Formula	Symmetry	Case	Theory	Remark	Result
Si2GeC3	Cm	+0.8% biaxial strain in the (100) plane	r²SCAN	-	volume per atom 11.0 Å³ per atom
Sr₂HfSe₄	I4/mmm	-	HSE06	-	calculated band-gap energy 0.88 eV
Ta₇Nb	Pmmm	-	LDA	-	density of states within about 0.2 eV of the Fermi energy 1.412 states/eV per atom
SnPt₂S₃Se₃	P3m1	-2.4% biaxial strain in (0001), no Poisson relaxation	HSE06+D3	-	calculated minimum direct band gap 1.687 eV; orientationally averaged effective hole mass (harmonic average) 0.793 m0; strain energy per atom 17.93 meV per atom; mean in-plane stress (negative in compression) -5.764 GPa
Sr₄ZnO₅	I4	-	EV93	-	calculated minimum direct band gap 3.144 eV
InTlCl₆	R3̄	-	LDA	-	incompressibility 45 GPa
CoAl2	Fddd	-	BEEF-vdW	doubtful: it includes the strain energy of another functional's geometry	enthalpy of formation -0.40 eV per atom
FeCo₃Au₃	Cm	ε_[100] = +3%, uniaxial	HSE06	-	calculated band-gap energy 0.00 eV
AgCu₂Al₃	P3̄m1	-	HSE06	-	calculated band-gap energy 0.00 eV
C₆HI₂N₃O₆	C2	1.5 GPa	GW (G₀W₀@r²SCAN)	-	calculated band-gap energy 4.04 eV
MgSr	Pm3̄m	-	HSE06	doubtful	Poisson's ratio (Hill) 0.258
Sc₃PBi₂	P3̄m1	-	SevenNet-0 (machine-learned potential)	-	volume per atom 24.2 Å³ per atom
ScAuLiAl	F4̄3m	-	BEEF-vdW	-	lowest zone-center optical phonon frequency (negative if imaginary) 170.4 cm⁻¹
NbHfCN	R3m	-	PET-OMat-S (machine-learned potential)	-	volume per atom 11.7 Å³ per atom
NiCu₃Ru₅	Imm2	-	r²SCAN	-	lattice parameter a 3.659 Å; lattice parameter b 7.973 Å; lattice constant c 7.804 Å; density 11.01 g cm⁻³; mean NN distance 2.569 Å; minimum distance from Ru to its nearest neighbors 2.565 Å
Mg₂NaAlTe₄	I4̄2m	-	PBEsol	-	lowest zone-center optical phonon frequency (negative if imaginary) 38.92 cm⁻¹
Mn₃WO₆	R3̄	ε_[112̄0] = -1.5%, uniaxial	rSCAN	not the ground state; doubtful	orientationally averaged effective hole mass (harmonic average) 2.179 m0
Rb₂PbBr₂I₂	I4/mmm	-	vdW-DF3-opt2	-	elastic modulus C13 6.01 GPa; elastic modulus C33 27.98 GPa; elastic modulus C44 1.82 GPa; Poisson's ratio (Hill) 0.344; longitudinal sound velocity v_l (polycrystalline) 2.318 km/s; speed of sound (shear waves, polycrystal) 1.129 km/s
BeAg₂SnSe₄	I4̄	-	MACE-MPA-0 (machine-learned potential)	-	elastic modulus C44 22.05 GPa; Poisson's ratio (Hill) 0.346; longitudinal sound velocity v_l (polycrystalline) 3.568 km/s; speed of sound (shear waves, polycrystal) 1.730 km/s; Debye temperature (elastic) 197.8 K
CaLaIn₄	F4̄3m	-	r²SCAN	-	enthalpy of formation -0.53 eV per atom
BaSr₃O₈	Pmm2	-	r²SCAN	-	optical transition energy (median) 9.926 eV
Sn₂Ge₂SSe₃	I4/mmm	1 GPa	GAM	-	volume per atom 26.4 Å³ per atom
Zn₄Pb₃Se₃Te₄	R3m	-	PBEsol	-	volume per atom 30.9 Å³ per atom
Sc₂Al₃BN₆	R3	+1% isotropic strain within the (0001) plane	PBEsol	-	(0001) out-of-plane strain -1.090 %